PBEsol predicts that a W substitutional on In in rhombohedral indium gallium zinc oxide (R3m, rhombohedral) (ordered structure, +3 charge state) (remark: its small supercell probably lowers the symmetry) has an on-site force constant of W along the softest direction of 23.6 eV/Å², a W self-force constant in the principal direction of intermediate stiffness of 34.4 eV/Å² and an on-site IFC of W (stiffest axis) of 34.6 eV/Å².
HSE06 gives a W substitutional on Al in zincblende aluminum arsenide (F-43m, cubic) (defect charge +1, spin magnetic moment 2 μ_B) a W self-force constant (same in all directions) of 16.6 eV/Å².
PBEsol gives a W substitutional on B in cubic boron phosphide (defect charge of -1) (remark: from a small supercell, whose images affect the defect strongly) a W self-force constant (same in all directions) of 31.9 eV/Å².
r2SCAN predicts that interstitial W in zincblende GeSi (ordered structure, neutral charge state) has a W self-force constant (same in all directions) of 16.3 eV/Å².
HSE06 predicts that W on B's site in BN (F-43m) (neutral, 1 unpaired electron) (remark: from a small supercell, whose images affect the defect strongly; the force constants are rough) has an on-site force constant of W along the softest direction of 35.4 eV/Å², a W self-force constant in the principal direction of intermediate stiffness of 37.3 eV/Å² and an on-site IFC of W (stiffest axis) of 47.6 eV/Å².